Q: What does PET-OMAD-S+D3(BJ) (machine-learned potential) give for C12H12CrO6 (R3) (remark: without LO-TO splitting)?
A: The maximum zone-center phonon frequency (no LO-TO splitting) is 3096 cm⁻¹.

Task: estimate the r²SCAN result for ZrTa4CrB6 (P2/m).
Answer: E_form -0.50 eV atom⁻¹

Task: estimate the HSE06+D3(BJ) result for C12H16Cl4N2O6Pt (P-1) (pressure: 4 GPa) (remark: without LO-TO splitting).
Answer: maximum zone-center phonon frequency (no LO-TO splitting) 3721 cm⁻¹

Q: What does r²SCAN give for Zn3FeHf4 (P4/mmm) (antiferromagnetic order between adjacent (001) planes)?
A: The net spin moment is 0.00 Bohr magnetons per atom.

Task: estimate the HSE06 result for MgCdHg4S6 (Cm) (-0.8% uniaxial strain along [100]).
Answer: theoretical VBM–CBM gap 1.36 eV

Q: What does HSE06 give for In6S2OSe6 (Imm2)?
A: The atomic volume is 29.0 Å^3/atom.

Q: What does rVV10 give for C2Cl2FNS (P212121) (+2.4% isotropic strain within the (001) plane)?
A: The E(ε) − E(0) is 0.992 meV/atom and the average in-plane normal stress (+ tensile, − compressive) is 0.305 GPa.

Task: estimate the HSE06+D3 result for C22H24S2 (P-1) (remark: doubtful).
Answer: direction-averaged hole mass m_h (harmonic mean) 3.929 m_0

Q: What does PBEsol give for LaNiSb (P63/mmc)?
A: The D(E) averaged from about 0.2 eV below to about 0.2 eV above E_F is 0.511 states/eV per atom.

Task: estimate the PET-OMat-S (machine-learned potential) result for Co3RuW2 (R-3m).
Answer: VRH shear modulus G 115.3 GPa, Young's modulus (Voigt–Reuss–Hill average) 300.4 GPa, c11 410.3 GPa, c12 171.1 GPa, c13 182.1 GPa and c33 397.0 GPa

Task: estimate the r²SCAN+D3(BJ) result for SeO4 (C2/c) (remark: not the ground state).
Answer: net spin moment 0.40 Bohr magnetons per atom

Task: estimate the HSE06 result for SnY4AsS2 (P2/m) (constrained to the Y4SnSbS2 lattice).
Answer: D(E) averaged from about 0.2 eV below to about 0.2 eV above E_F 0.253 states/eV per atom, VRH shear modulus G 43.43 GPa, Young's modulus (Voigt–Reuss–Hill average) 105.5 GPa, ν_H 0.214, speed of sound (longitudinal, polycrystalline) 4.880 km s⁻¹ and speed of sound (shear waves, polycrystal) 2.942 km s⁻¹